Relaxed structures from a DFT study of these cases:
- H2 adsorbed on a full inhibitor layer of aniline (bound by aniline → C6H6N* + H*; 1.4 per nm²) on dried amorphous SiO2, with strained, exposed Si and 1.4 free OH per nm²
- the reaction C6H6N* + H2 → aniline + H* at a full inhibitor layer of aniline (bound by aniline → C6H6N* + H*; 1.4 per nm²) on dried amorphous SiO2, with strained, exposed Si and 1.4 free OH per nm²

They can include metastable forms and reference structures, such as a clean host or a free molecule. Learned potentials proposed many of the starting structures, and made any amorphous part.

A slab (C12H24N2O58Si29), relaxed in r2SCAN+rVV10 with the first 34 atoms held:
125
Lattice="12.0481 0 0 -0.1842 12.0409 0 0 0 27.5" pbc="T T F"
H 6.495 8.504 6
H 1.397 2.37 6.221
H 5.891 4.253 6.189
H 11.44 11.547 6.235
O 0.269 11.591 6.618
O 0.771 2.226 6.933
O 8.161 3.645 7.092
H 10.633 4.226 7.212
Si 6.606 3.958 7.436
Si 6.571 8.685 7.449
Si 0.771 0.764 7.654
O 7.192 10.182 7.743
H 2.94 4.14 7.884
Si 9.444 3.98 8.027
O 5.941 2.668 8.148
O 7.549 7.546 8.092
O 5.076 8.57 8.086
O 2.237 0.405 8.21
O 6.488 5.182 8.481
O 9.145 0.083 8.704
O 11.695 0.874 8.784
O 9.067 5.368 8.81
O 3.884 10.753 8.875
O 9.703 2.679 8.951
Si 7.654 6.183 8.968
Si 7.948 10.878 9
Si 3.326 0.06 9.347
Si 10.2 1.178 9.301
Si 4.285 9.267 9.312
O 8.806 9.659 9.647
O 2.968 8.441 9.835
O 6.863 11.426 10.101
O 5.329 9.28 10.562
O 2.308 11.819 10.685
Si 3.029 4.294 9.318
O 3.075 5.891 9.425
O 4.474 1.158 9.66
Si 5.363 2.51 9.66
O 4.382 3.735 9.997
O 1.805 3.592 10.119
O 7.338 6.408 10.546
Si 2.863 7.008 10.54
O 6.545 2.63 10.769
O 10.364 1.113 10.905
O 1.394 6.736 11.174
Si 9.157 9.496 11.234
Si 1.333 3.306 11.644
O 11.763 3.276 11.563
O 4.118 7.031 11.579
O 10.611 10.082 11.553
O 9.055 3.209 11.731
O 9.006 7.97 11.707
Si 7.077 11.517 11.713
Si 10.46 2.39 11.904
Si 4.963 8.393 11.917
O 7.979 0.881 12.01
Si 7.628 2.454 11.957
Si 7.678 7.076 11.978
Si 1.994 0.274 12.128
O 8.097 10.345 12.116
O 1.987 1.912 12.192
O 0.298 11.834 12.353
O 6.399 7.951 12.504
O 1.773 4.571 12.591
Si 1.177 6.099 12.65
O 5.821 11.438 12.737
O 4.01 9.257 12.887
Si 11.379 10.65 12.853
O 8.005 6.046 13.188
O 11.715 6.025 13.24
O 2.709 11.578 13.253
O 10.667 1.904 13.426
O 7.115 2.825 13.447
O 0.151 9.38 13.41
O 1.893 7.217 13.594
Si 3.326 10.252 13.97
O 10.391 11.345 13.957
H 5.518 4.746 14.334
Si 1.084 8.433 14.34
H 0.921 1.369 14.357
Si 5.849 11.431 14.395
Si 10.223 0.804 14.521
H 3.087 4.973 14.737
Si 8.414 6.515 14.703
O 8.63 0.939 14.767
Si 7.338 1.956 14.821
O 8.408 8.123 14.82
H 7.63 8.7 14.794
H 7.943 10.801 14.807
O 6.108 0.906 14.942
H 3.206 2.095 14.908
Si 11.483 6.195 14.866
O 2.236 9.444 14.869
O 7.046 10.474 14.939
O 4.491 10.773 14.947
O 9.908 6.06 15.112
C 5.149 5.338 15.164
O 0.064 7.643 15.335
C 1.168 1.64 15.373
C 3.786 5.475 15.391
H 0.123 4.147 15.618
C 2.455 2.056 15.689
O 0.267 5.095 15.705
H 7.476 3.918 15.916
N 7.455 5.687 15.885
N 10.929 1.156 16.033
C 6.053 5.928 16.045
O 7.448 2.938 16.072
C 0.175 1.57 16.354
C 3.316 6.211 16.473
H 2.252 6.281 16.653
H 10.284 1.209 16.808
H 7.922 5.796 16.782
C 2.779 2.417 16.989
C 5.588 6.685 17.117
H 3.781 2.747 17.231
C 4.222 6.827 17.327
H 9.544 3.763 17.408
H 10.174 4.128 17.565
C 0.507 1.936 17.664
H 6.299 7.15 17.792
C 1.794 2.353 17.97
H 3.869 7.416 18.164
H 11.801 1.886 18.441
H 2.028 2.632 18.99

A slab (C12H24N2O58Si29), relaxed in r2SCAN+rVV10 with the first 34 atoms held:
125
Lattice="12.0481 0 0 -0.1842 12.0409 0 0 0 27.5" pbc="T T F"
H 6.495 8.504 6
H 1.397 2.37 6.221
H 5.891 4.253 6.189
H 11.44 11.547 6.235
O 0.269 11.591 6.618
O 0.771 2.226 6.933
O 8.161 3.645 7.092
H 10.633 4.226 7.212
Si 6.606 3.958 7.436
Si 6.571 8.685 7.449
Si 0.771 0.764 7.654
O 7.192 10.182 7.743
H 2.94 4.14 7.884
Si 9.444 3.98 8.027
O 5.941 2.668 8.148
O 7.549 7.546 8.092
O 5.076 8.57 8.086
O 2.237 0.405 8.21
O 6.488 5.182 8.481
O 9.145 0.083 8.704
O 11.695 0.874 8.784
O 9.067 5.368 8.81
O 3.884 10.753 8.875
O 9.703 2.679 8.951
Si 7.654 6.183 8.968
Si 7.948 10.878 9
Si 3.326 0.06 9.347
Si 10.2 1.178 9.301
Si 4.285 9.267 9.312
O 8.806 9.659 9.647
O 2.968 8.441 9.835
O 6.863 11.426 10.101
O 5.329 9.28 10.562
O 2.308 11.819 10.685
Si 3.025 4.294 9.323
O 3.058 5.891 9.435
O 4.476 1.159 9.662
Si 5.366 2.511 9.662
O 4.383 3.737 9.996
O 1.806 3.594 10.134
O 7.345 6.406 10.549
Si 2.857 7.011 10.549
O 6.554 2.637 10.769
O 10.365 1.103 10.903
O 1.395 6.748 11.204
Si 9.165 9.494 11.228
O 10.629 10.07 11.516
O 11.767 3.265 11.583
O 4.119 7.032 11.581
Si 1.337 3.309 11.662
O 9.014 7.97 11.707
Si 7.085 11.514 11.711
O 9.073 3.195 11.758
Si 10.475 2.364 11.919
Si 4.968 8.39 11.916
O 7.976 0.881 12.01
Si 7.634 2.455 11.961
Si 7.687 7.075 11.98
Si 1.998 0.286 12.127
O 8.114 10.35 12.113
O 1.996 1.919 12.206
O 0.303 11.84 12.348
O 6.405 7.949 12.5
O 1.769 4.576 12.609
Si 1.184 6.106 12.681
O 5.83 11.426 12.736
Si 11.395 10.636 12.816
O 4.02 9.258 12.889
O 8.023 6.056 13.197
O 2.722 11.587 13.245
O 11.728 6.046 13.292
O 0.204 9.38 13.348
O 10.701 1.839 13.426
O 7.119 2.829 13.451
O 1.913 7.219 13.624
O 10.382 11.287 13.924
Si 3.341 10.263 13.962
Si 1.109 8.461 14.329
H 5.499 4.67 14.425
Si 5.858 11.431 14.392
Si 10.223 0.738 14.509
Si 8.404 6.552 14.712
H 1.113 0.486 14.75
O 8.632 0.932 14.75
Si 7.342 1.951 14.82
H 3.072 4.964 14.821
O 8.338 8.156 14.818
H 7.546 8.712 14.796
H 7.951 10.756 14.79
O 6.107 0.908 14.933
Si 11.488 6.276 14.911
O 2.251 9.472 14.87
O 4.498 10.783 14.945
O 7.044 10.474 14.953
H 10.183 3.525 15.075
O 9.911 6.181 15.148
H 3.341 1.425 15.242
C 5.143 5.326 15.212
O 0.069 7.732 15.34
C 3.784 5.501 15.434
C 1.239 1.186 15.566
H 9.832 3.629 15.72
O 0.275 5.223 15.798
C 2.493 1.703 15.857
H 7.459 3.898 15.934
H 0.053 4.292 15.902
N 7.462 5.694 15.889
N 10.912 1.015 16.046
C 6.061 5.964 16.043
O 7.424 2.92 16.086
C 0.131 1.522 16.347
C 3.334 6.322 16.462
H 2.271 6.424 16.639
H 10.224 1.241 16.751
H 7.924 5.82 16.786
C 2.671 2.557 16.94
C 5.615 6.809 17.057
H 3.651 2.96 17.162
C 4.253 6.985 17.263
C 0.314 2.383 17.435
C 1.576 2.887 17.728
H 6.338 7.318 17.686
H 11.511 2.647 18.056
H 3.912 7.639 18.057
H 1.696 3.556 18.571

A slab (C12H22N2O58Si29), relaxed in r2SCAN+rVV10 with the first 34 atoms held:
123
Lattice="12.0481 0 0 -0.1842 12.0409 0 0 0 27.5" pbc="T T F"
H 6.495 8.504 6
H 1.397 2.37 6.221
H 5.891 4.253 6.189
H 11.44 11.547 6.235
O 0.269 11.591 6.618
O 0.771 2.226 6.933
O 8.161 3.645 7.092
H 10.633 4.226 7.212
Si 6.606 3.958 7.436
Si 6.571 8.685 7.449
Si 0.771 0.764 7.654
O 7.192 10.182 7.743
H 2.94 4.14 7.884
Si 9.444 3.98 8.027
O 5.941 2.668 8.148
O 7.549 7.546 8.092
O 5.076 8.57 8.086
O 2.237 0.405 8.21
O 6.488 5.182 8.481
O 9.145 0.083 8.704
O 11.695 0.874 8.784
O 9.067 5.368 8.81
O 3.884 10.753 8.875
O 9.703 2.679 8.951
Si 7.654 6.183 8.968
Si 7.948 10.878 9
Si 3.326 0.06 9.347
Si 10.2 1.178 9.301
Si 4.285 9.267 9.312
O 8.806 9.659 9.647
O 2.968 8.441 9.835
O 6.863 11.426 10.101
O 5.329 9.28 10.562
O 2.308 11.819 10.685
Si 3.026 4.293 9.321
O 3.065 5.89 9.43
O 4.474 1.159 9.661
Si 5.363 2.511 9.66
O 4.383 3.737 9.996
O 1.808 3.587 10.125
O 7.338 6.407 10.546
Si 2.86 7.01 10.544
O 6.548 2.636 10.767
O 10.365 1.111 10.903
O 1.394 6.744 11.187
Si 9.155 9.495 11.234
O 10.611 10.079 11.546
O 11.764 3.275 11.565
O 4.117 7.032 11.58
O 9.062 3.206 11.74
Si 1.334 3.305 11.651
O 9.006 7.969 11.708
Si 7.079 11.518 11.713
Si 10.467 2.384 11.907
Si 4.965 8.391 11.917
O 7.981 0.882 11.998
Si 7.631 2.455 11.954
Si 7.68 7.073 11.978
Si 1.993 0.28 12.126
O 8.098 10.345 12.117
O 1.988 1.914 12.203
O 0.298 11.835 12.342
O 6.401 7.948 12.504
O 1.773 4.572 12.595
Si 1.179 6.098 12.66
O 5.827 11.444 12.744
Si 11.39 10.643 12.839
O 4.017 9.259 12.89
O 8.008 6.044 13.187
O 11.718 6.029 13.253
O 2.704 11.577 13.252
O 10.682 1.883 13.423
O 7.112 2.817 13.445
O 0.181 9.378 13.377
O 1.9 7.209 13.61
Si 3.329 10.253 13.969
O 10.415 11.324 13.964
Si 1.091 8.437 14.333
H 5.495 4.649 14.409
Si 5.852 11.434 14.401
Si 10.226 0.782 14.512
H 1.053 0.661 14.677
O 8.627 0.905 14.73
Si 8.413 6.511 14.704
Si 7.356 1.946 14.814
H 3.066 4.928 14.802
O 8.406 8.118 14.826
H 7.629 8.696 14.792
H 7.936 10.802 14.843
Si 11.481 6.213 14.877
O 2.242 9.446 14.871
O 4.487 10.786 14.947
O 6.114 0.909 14.956
O 7.039 10.467 14.951
O 9.906 6.056 15.122
H 3.313 1.495 15.202
C 5.134 5.3 15.197
O 0.049 7.673 15.325
C 3.774 5.466 15.417
C 1.21 1.293 15.542
O 0.282 5.145 15.735
C 2.482 1.753 15.848
H 0.074 4.208 15.81
H 7.512 3.905 15.915
N 7.448 5.68 15.88
N 10.885 1.157 16.04
C 6.047 5.943 16.03
O 7.531 2.923 16.062
C 0.12 1.606 16.358
C 3.317 6.283 16.446
H 2.253 6.378 16.623
H 10.194 1.376 16.744
H 7.908 5.803 16.779
C 2.697 2.529 16.982
C 5.594 6.785 17.043
H 3.689 2.893 17.215
C 4.231 6.953 17.248
C 0.341 2.387 17.499
H 6.313 7.299 17.673
C 1.619 2.838 17.803
H 3.885 7.606 18.041
H 11.553 2.636 18.145
H 1.769 3.447 18.687

A slab (C12H22N2O58Si29), relaxed in r2SCAN+rVV10 with the first 34 atoms held:
123
Lattice="12.0481 0 0 -0.1842 12.0409 0 0 0 27.5" pbc="T T F"
H 6.495 8.504 6
H 1.397 2.37 6.221
H 5.891 4.253 6.189
H 11.44 11.547 6.235
O 0.269 11.591 6.618
O 0.771 2.226 6.933
O 8.161 3.645 7.092
H 10.633 4.226 7.212
Si 6.606 3.958 7.436
Si 6.571 8.685 7.449
Si 0.771 0.764 7.654
O 7.192 10.182 7.743
H 2.94 4.14 7.884
Si 9.444 3.98 8.027
O 5.941 2.668 8.148
O 7.549 7.546 8.092
O 5.076 8.57 8.086
O 2.237 0.405 8.21
O 6.488 5.182 8.481
O 9.145 0.083 8.704
O 11.695 0.874 8.784
O 9.067 5.368 8.81
O 3.884 10.753 8.875
O 9.703 2.679 8.951
Si 7.654 6.183 8.968
Si 7.948 10.878 9
Si 3.326 0.06 9.347
Si 10.2 1.178 9.301
Si 4.285 9.267 9.312
O 8.806 9.659 9.647
O 2.968 8.441 9.835
O 6.863 11.426 10.101
O 5.329 9.28 10.562
O 2.308 11.819 10.685
Si 3.016 4.295 9.321
O 3.023 5.893 9.438
O 4.472 1.165 9.661
Si 5.364 2.518 9.667
O 4.379 3.748 9.988
O 1.801 3.594 10.132
O 7.329 6.406 10.54
Si 2.836 7.013 10.552
O 6.531 2.654 10.796
O 10.328 1.088 10.906
O 1.376 6.769 11.219
Si 9.199 9.496 11.219
O 11.735 3.256 11.531
O 10.675 10.032 11.518
Si 1.302 3.305 11.647
O 4.114 7.02 11.57
O 9.011 7.972 11.708
Si 7.09 11.489 11.721
O 9.044 3.181 11.769
Si 10.45 2.359 11.915
Si 4.937 8.396 11.9
Si 7.594 2.469 12.01
Si 7.688 7.074 11.954
Si 2.012 0.28 12.14
O 7.895 0.885 12.07
O 8.169 10.364 12.098
O 1.975 1.921 12.202
O 0.329 11.812 12.36
O 6.39 7.955 12.478
O 1.687 4.579 12.613
Si 1.133 6.121 12.691
O 5.86 11.264 12.749
Si 11.403 10.629 12.837
O 3.979 9.227 12.881
O 7.982 6.066 13.184
O 2.763 11.589 13.242
O 11.671 6.106 13.3
O 10.731 1.863 13.419
O 0.175 9.361 13.414
O 7.113 2.885 13.503
O 1.901 7.197 13.646
O 10.373 11.313 13.895
Si 3.358 10.263 13.972
H 5.533 5.619 14.122
H 6.946 8.213 14.134
Si 1.121 8.453 14.367
Si 5.921 11.37 14.409
Si 10.234 0.761 14.505
H 0.925 1.995 14.527
H 3.171 5.17 14.595
Si 8.231 6.558 14.735
O 6.076 0.889 14.806
O 8.685 1.079 14.778
Si 7.314 1.93 14.831
O 7.622 8.076 14.819
Si 11.37 6.362 14.906
O 2.266 9.468 14.88
O 4.554 10.699 14.945
H 3.331 1.919 15.059
C 5.215 5.424 15.14
O 9.795 6.575 15.094
H 7.451 9.776 15.098
O 7.217 10.718 15.074
C 1.262 1.522 15.441
C 3.881 5.154 15.409
O 0.121 7.701 15.406
H 11.654 4.233 15.619
C 2.616 1.488 15.75
O 11.935 5.135 15.796
N 7.518 5.582 15.918
N 11 1.015 16.008
O 7.357 2.72 16.23
C 6.162 5.373 16.17
C 0.322 0.967 16.314
H 6.579 3.225 16.502
H 8.131 5.179 16.609
C 3.457 4.823 16.691
H 10.406 0.845 16.808
C 3.055 0.917 16.937
H 2.414 4.603 16.879
H 4.112 0.888 17.169
C 0.768 0.397 17.509
C 5.733 5.039 17.462
C 4.394 4.764 17.714
C 2.121 0.379 17.815
H -0.138 12 18.191
H 6.46 5.007 18.267
H 4.086 4.502 18.719
H 2.263 11.969 18.745

A slab (C6H17NO58Si29), relaxed in r2SCAN+rVV10 with the first 34 atoms held:
111
Lattice="12.0481 0 0 -0.1842 12.0409 0 0 0 27.5" pbc="T T F"
H 6.495 8.504 6
H 1.397 2.37 6.221
H 5.891 4.253 6.189
H 11.44 11.547 6.235
O 0.269 11.591 6.618
O 0.771 2.226 6.933
O 8.161 3.645 7.092
H 10.633 4.226 7.212
Si 6.606 3.958 7.436
Si 6.571 8.685 7.449
Si 0.771 0.764 7.654
O 7.192 10.182 7.743
H 2.94 4.14 7.884
Si 9.444 3.98 8.027
O 5.941 2.668 8.148
O 7.549 7.546 8.092
O 5.076 8.57 8.086
O 2.237 0.405 8.21
O 6.488 5.182 8.481
O 9.145 0.083 8.704
O 11.695 0.874 8.784
O 9.067 5.368 8.81
O 3.884 10.753 8.875
O 9.703 2.679 8.951
Si 7.654 6.183 8.968
Si 7.948 10.878 9
Si 3.326 0.06 9.347
Si 10.2 1.178 9.301
Si 4.285 9.267 9.312
O 8.806 9.659 9.647
O 2.968 8.441 9.835
O 6.863 11.426 10.101
O 5.329 9.28 10.562
O 2.308 11.819 10.685
Si 3.011 4.298 9.325
O 3.013 5.895 9.448
O 4.471 1.165 9.66
Si 5.361 2.517 9.665
O 4.377 3.747 9.988
O 1.796 3.6 10.143
O 7.318 6.438 10.529
Si 2.847 7.017 10.566
O 6.53 2.639 10.797
O 10.336 1.091 10.906
Si 9.206 9.486 11.216
O 1.403 6.772 11.269
O 10.688 10.018 11.5
O 11.738 3.255 11.559
O 4.133 7.021 11.569
Si 1.307 3.304 11.66
O 9.009 7.971 11.722
Si 7.101 11.48 11.715
O 9.042 3.176 11.78
Si 10.45 2.354 11.921
Si 4.955 8.397 11.905
Si 7.599 2.447 12
Si 7.664 7.096 11.957
Si 2.018 0.281 12.142
O 7.921 0.87 12.063
O 8.184 10.365 12.094
O 1.982 1.919 12.201
O 0.334 11.81 12.363
O 6.396 7.979 12.501
O 1.701 4.563 12.64
Si 1.164 6.108 12.736
O 5.867 11.272 12.742
Si 11.419 10.608 12.817
O 3.962 9.23 12.861
O 7.957 6.023 13.124
O 11.697 6.105 13.331
O 2.767 11.598 13.254
O 10.706 1.846 13.426
O 0.214 9.345 13.374
O 7.102 2.814 13.503
O 1.931 7.173 13.707
O 10.379 11.276 13.877
Si 3.357 10.259 13.962
Si 1.133 8.451 14.369
Si 5.956 11.272 14.398
Si 10.253 0.72 14.501
H 0.799 2.429 14.668
Si 8.221 6.299 14.713
O 8.705 1.023 14.834
Si 7.329 1.882 14.828
O 6.17 0.762 14.907
Si 11.298 6.445 14.898
O 9.736 6.81 14.94
O 2.271 9.473 14.885
H 7.31 9.516 14.934
O 4.568 10.65 14.938
H 3.241 2.426 15.002
O 7.223 10.48 14.983
H 6.359 7.423 15.238
O 7.31 7.559 15.253
C 1.244 1.773 15.407
H 7.948 5.066 15.446
O 0.107 7.745 15.41
C 2.618 1.779 15.609
H 11.394 4.33 15.708
O 11.697 5.224 15.878
N 11.072 0.96 15.982
O 7.23 2.89 16.089
C 0.422 0.939 16.168
C 3.19 0.968 16.58
H 4.262 0.968 16.725
H 10.575 0.586 16.779
H 7.207 2.501 16.965
C 1.002 0.118 17.137
C 2.374 0.141 17.343
H 0.188 11.497 17.722
H 2.625 11.534 18.095

A slab (C6H17NO58Si29), relaxed in r2SCAN+rVV10 with the first 34 atoms held:
111
Lattice="12.0481 0 0 -0.1842 12.0409 0 0 0 27.5" pbc="T T F"
H 6.495 8.504 6
H 1.397 2.37 6.221
H 5.891 4.253 6.189
H 11.44 11.547 6.236
O 0.269 11.59 6.618
O 0.771 2.226 6.933
O 8.161 3.645 7.092
H 10.634 4.226 7.212
Si 6.606 3.958 7.436
Si 6.571 8.685 7.449
Si 0.771 0.764 7.654
O 7.192 10.182 7.744
H 2.94 4.14 7.884
Si 9.444 3.98 8.027
O 5.941 2.668 8.148
O 7.549 7.546 8.092
O 5.076 8.57 8.086
O 2.237 0.405 8.21
O 6.488 5.182 8.481
O 9.145 0.083 8.704
O 11.695 0.874 8.784
O 9.067 5.368 8.81
O 3.884 10.753 8.875
O 9.703 2.679 8.951
Si 7.654 6.183 8.968
Si 7.948 10.878 9.001
Si 3.326 0.06 9.347
Si 10.2 1.178 9.301
Si 4.285 9.267 9.312
O 8.806 9.659 9.647
O 2.968 8.441 9.835
O 6.863 11.426 10.101
O 5.329 9.28 10.562
O 2.308 11.819 10.685
Si 3.014 4.303 9.325
O 3.029 5.898 9.454
O 4.473 1.162 9.659
Si 5.359 2.516 9.664
O 4.375 3.743 9.99
O 1.793 3.613 10.14
O 7.31 6.471 10.514
Si 2.856 7.02 10.572
O 6.531 2.634 10.791
O 10.342 1.097 10.904
Si 9.186 9.492 11.223
O 1.411 6.774 11.271
O 10.658 10.047 11.509
O 11.741 3.266 11.562
O 4.136 7.032 11.582
Si 1.312 3.313 11.659
O 9.006 7.98 11.745
Si 7.086 11.503 11.707
O 9.042 3.187 11.764
Si 10.451 2.365 11.914
Si 4.97 8.4 11.922
O 7.946 0.875 12.045
Si 7.603 2.449 11.991
Si 7.668 7.086 11.956
Si 2.01 0.289 12.138
O 8.151 10.365 12.11
O 1.988 1.926 12.19
O 0.313 11.844 12.354
O 6.406 7.953 12.526
O 1.712 4.568 12.641
Si 1.17 6.111 12.737
O 5.836 11.343 12.717
Si 11.41 10.638 12.814
O 3.987 9.246 12.878
O 7.981 5.924 13.016
O 11.699 6.095 13.322
O 2.742 11.593 13.252
O 10.692 1.859 13.42
O 0.223 9.381 13.35
O 7.103 2.815 13.491
O 1.911 7.187 13.716
O 10.361 11.29 13.887
Si 3.353 10.269 13.972
Si 1.116 8.476 14.358
H 7.946 10.369 14.394
Si 5.921 11.324 14.375
Si 10.246 0.75 14.509
H 9.188 4.246 14.492
Si 8.572 5.577 14.478
H 0.758 2.506 14.645
O 8.682 0.99 14.816
Si 7.331 1.905 14.849
O 6.151 0.805 14.904
Si 11.31 6.442 14.893
O 9.706 6.667 14.905
O 2.263 9.48 14.888
O 7.122 10.377 14.89
O 4.548 10.71 14.946
H 3.201 2.555 14.965
C 1.221 1.862 15.383
O 0.043 7.794 15.374
C 2.596 1.896 15.577
O 7.371 5.529 15.583
H 6.719 6.234 15.619
H 11.512 4.362 15.783
O 11.803 5.27 15.89
N 11.067 1.01 15.977
H 7.16 3.785 16.075
C 0.42 1.016 16.154
O 7.297 2.828 16.155
C 3.191 1.103 16.55
H 4.262 1.133 16.697
H 10.567 0.703 16.8
C 1.023 0.209 17.121
C 2.395 0.262 17.32
H 0.225 11.579 17.713
H 2.663 11.671 18.075
